Calculated properties

## rhombohedral Br6GeK2Pb in R3
PET-MAD-S 1.6 (machine-learned potential) results
formation energy per atom: -1.40 eV/atom

## cubic Ca2Pb in Fm-3m
optB86b-vdW results
minimum optical phonon frequency ω_min at the Γ point (imaginary modes negative): 127.8 cm-1

## tetragonal O4PbZr in I-4m2, on the lattice of ZrSnO4
HSE06+BSE results
lowest direct exciton binding energy: 0.438 eV
n_BSE(589 nm): 2.267

## trigonal HgMg2Se6Zn3 in P3m1, on the lattice of Mg2HgZn3S6
optB88-vdW results
calculated E_g^dir: 0.779 eV